According to DD-r2SCANH with spin-orbit coupling, Zn4Te3Se (P-43m) has an Eg^dir − Eg (DD-r2SCANH) of 0.00 eV.